Simulation summary

VS (vanadium monosulfide) [P6₃/mmc]; r²SCAN; root-mean-square displacement of V along one axis at 0 K 0.043 Å; root-mean-square displacement of S along one axis at 0 K 0.046 Å
NaBr·2H₂O [P2₁/c]; r2SCAN+rVV10; root-mean-square displacement of Na along one axis at 0 K 0.074 Å; root-mean-square displacement of O along one axis at 0 K 0.083 Å; root-mean-square displacement of H along one axis at 0 K 0.160 Å; root-mean-square displacement of Br along one axis at 0 K 0.058 Å